According to RPBE//r²SCAN+rVV10, the reaction O-Fe(iPr-amd)* + NH3 → O-Fe(NH2)* + HiPr-amd (co-reactant's ligand exchange; following O-H* + Fe(iPr-amd)2 → O-Fe(iPr-amd)* + HiPr-amd; the grafted Fe is bonded to one O and one OH of the surface; iPr-amd = N,N'-diisopropylacetamidinato) on α-cristobalite SiO2(101) with 4.9 single silanols per nm² (1.63 nm² cell) (remark: r2SCAN+rVV10 missed its lab check on barriers) has an activation barrier (from the adsorbed state) of 0.68 eV, a transition-state energy (relative to the separated reactants) of 0.22 eV, a reverse barrier (from the adsorbed products) of 0.19 eV and an overall barrier (largest rise from any state to a later one, desorption included) of 0.68 eV.